Simulation summary

bare TiN(100), recoil ejection of N from the surface, kick 50° from the outward normal at a random open azimuth to the N atom, which has 5 N-Ti bonds to the surface and is outermost, 0.71 nm² cell at 0 K, one trajectory after a recoil of 12.61 eV
functional: r2SCAN molecular dynamics
kinetic energy of the N along the normal (at 6.34 fs): 4.77 eV
kinetic energy of the N along the normal (at 12.65 fs): 4.90 eV
kinetic energy of the N along the normal (at 18.67 fs): 3.84 eV
kinetic energy of the N along the normal (at 26.6 fs): 2.21 eV
kinetic energy of the N along the normal (at 37.5 fs): 1.13 eV
kinetic energy of the N along the normal (at 51.65 fs): 0.74 eV